Ga<sub>2</sub>SSe [P6<sub>3</sub>mc], (0001)-plane biaxial strain: -0.5%
functional: r2SCAN+D3(BJ)
strain normal to the (0001) plane: 0.245 %

Na2ZnSiO4 [Pc]
functional: PBE
remark: doubtful
hole mass (harmonic mean over directions): 4.882 m_e

MgPt [P213], -1.5% biaxial strain in the (001) plane
functional: PBE
density: 11.20 g/cm³
mean distance to the nearest neighbour: 2.661 Å
shortest distance from Pt to its first shell of neighbours: 2.661 Å
longest distance from Pt to its first shell of neighbours: 2.789 Å
strain normal to the (001) plane: 1.777 %

WMoSe4 [P-6m2]
functional: LDA
shear modulus (Hill average): 42.36 GPa
Young's modulus (Hill average): 101.3 GPa
elastic constant C11: 204.9 GPa
elastic constant C12: 43.36 GPa
elastic constant C13: 13.36 GPa